Computed values

orthorhombic ordered Mg$_{0.5}$Hg$_{0.5}$S(010) surface (space group #26), film thickness 21.0 Å by TASK → ionization energy 6.5 eV
TiSn$_3$S$_2$Se$_6$, tellurium atom occupying a sulfur lattice site (next to 2 Sn and 1 Ti) in a sheet, x_Te = 25% by SCAN (remark: doubtful) → ionization energy 6.1 eV